DFT results

Formula & Space group & Case & Functional & Result \\
\hline
strontium bismuth telluride (Sr4Bi2Te) & I-42d, no. 122 & - & r2SCAN+rVV10 & net magnetic moment 0.0 μB per atom \\
FeNiSb4 & P2/m & - & r2SCAN meta-GGA & bulk modulus 82 GPa \\
bismuth gallium oxide (BiGaO3) & Pcca, no. 54 & - & HSE06 with spin-orbit coupling where it matters, at 300 K & density-of-states mass of the electrons in HSE06 0.38 mₑ \\
palladium tin tungsten oxide (PdSn7W8O32) & C2, no. 5 & - & r2SCAN meta-GGA & volume 14 Å³ per atom \\
CsI4 & P21/c & - & r2SCAN+rVV10 & theoretical band gap 1.9 eV \\
barium iridium antimonide (BaIr2Sb2) & P21/m, no. 11 & - & r2SCAN meta-GGA & formation energy -0.6 eV per atom \\
Co2N & Pnnm & dilute V solute & r2SCAN meta-GGA & heat of solution of V -1.87 eV; heat of solution of V at saturation 0.84 eV; change of volume by one atom of V 3.1 Å³ \\
Y2Ir2Ga intermetallic & Immm, no. 71 & - & DFT (PBEsol) & net magnetic moment 0.0 μB per atom \\